{"compound": "short-circuited W(110)/Hf0.5Zr0.5O2(001)/W(110) capacitor with a polar Pca2_1 film", "system": "8 cation planes thick, ordered alloy, bcc W strained to fit the film, abrupt single-domain model, polarization counted from cubic fluorite, with Nb in place of all the outermost cations and 1/2 O added for each outermost cation at its top interface, polarized toward the top interface, at the interface that the polarization points away from", "method": "r2SCAN+rVV10", "remark": "not checked against measurements", "interface distance d from the film's terminal cations to the electrode's first atomic layer [Å]": 2.79, "intralayer buckling of the electrode's 1st layer [Å]": 0.22, "Bader charge summed over the near half of the electrode, per interface area [e/nm²]": 3.20, "average Bader charge of the film's outermost O atoms [e]": -1.26, "greatest out-of-plane protrusion of the film's O atoms past its interfacial cation layer [Å]": 1.48}
{"compound": "short-circuited Mo(110)/Hf0.5Zr0.5O2(001)/Mo(110) capacitor with a polar Pca2_1 film", "system": "4 cation planes thick, ordered alloy, bcc Mo strained to fit the film, abrupt single-domain model, polarization counted from cubic fluorite, at the interface that the polarization points away from", "method": "r2SCAN+rVV10", "remark": "not checked against measurements", "interface distance d from the film's terminal cations to the electrode's first atomic layer [Å]": 2.78, "intralayer buckling of the electrode's 1st layer [Å]": 0.27, "Bader charge summed over the near half of the electrode, per interface area [e/nm²]": 3.04, "average Bader charge of the film's outermost O atoms [e]": -1.24, "greatest out-of-plane protrusion of the film's O atoms past its interfacial cation layer [Å]": 1.46}